We ran r²SCAN, of the electrons alone, at long wavelengths on Na$_2$CaB$_2$O$_5$ (space group C2) and found that its refractive index is 1.587 and its birefringence is 0.134.
We ran r²SCAN+rVV10 on Ca$_2$GeI$_6$ (space group R$\bar{3}$) and found that its formation energy per atom is -1.33 eV/atom.
When Mg2PtGa (space group Fm-3m) is calculated with r²SCAN, the crystal density is 7.85 g cm⁻³, the formation energy ΔE$_{cp}$ relative to the most competing phases is 193 meV atom⁻¹, the atomization energy per atom is 3.50 eV/atom and the DOS at E$_F$ is 0.32 per eV per atom.
We ran r²SCAN, of the electrons alone, at long wavelengths on CaSnP2Se6 (space group R3) and found that its refractive index is 2.612 and its birefringence is 0.674.